We ran rev-vdW-DF2 on acac adsorbed on Al/Cu-terminated θ-CuAl2(101) (acac: acetylacetonate) and found that its closest O(ads)–Al(surf) contact is 1.85 Å, its longest intra-adsorbate C-C bond length is 1.49 Å and its maximum C–O bond distance in the adsorbate is 1.31 Å.